DFT results

crystal & method & remark & reaction enthalpy at 298 K [kJ/mol] \\
\hline
Sb(N(CH₃)₂)3 + HI → Sb(N(CH₃)₂)2I + HN(CH₃)₂ (gas phase) & PBE0-D3(BJ)//ωB97X-D3(BJ) & - & -107.2 \\
homogeneous gas-phase protolytic reaction between WH₂F₄ and H₂ producing WH₃F₃ and HF & PBE0-D3(BJ)//ωB97X-D3(BJ) & the same calculation in ωB97M-V missed its lab check on transition metals' reaction enthalpies & 70.6 \\